First-principles data

B2GP-PLYP-D3(BJ)//ωB97X-D3(BJ) run on the gas-phase dissociation CF3CHO → CF2CHO + F, parent molecule: trifluoroacetaldehyde (remark: not checked against measurements) finished: bond dissociation energy (BDE) at 0 K = 4.81 eV
ωB97M-V//ωB97X-D3(BJ) run on gas-phase atomization of NiF to Ni + F (remark: not checked against measurements) finished: bond dissociation energy (BDE) at 0 K = 4.49 eV